Simulation summary

In₂O₃ in the Ia-3 structure with 3.12% substitution of In by Te (9.5×10²⁰ cm⁻³), periodic neutral impurity centers of point group 3, first coordination shell of 6 O, pristine r2SCAN lattice vectors, non-SOC calculation
functional: HSE06 on r2SCAN geometries
remark: not checked against measurements; another form is close in energy, and other methods may prefer it
computed mean energy of the Te s in-gap level relative to the valence band maximum: 1.20 eV
computed minimum energy of the Te s in-gap band above the VBM: 1.18 eV
computed energy of the top of the Te s gap level above Ev: 1.20 eV
degree of filling of the Te s level within the gap: 100 %
tellurium share of the tellurium s level in the band gap: 25 %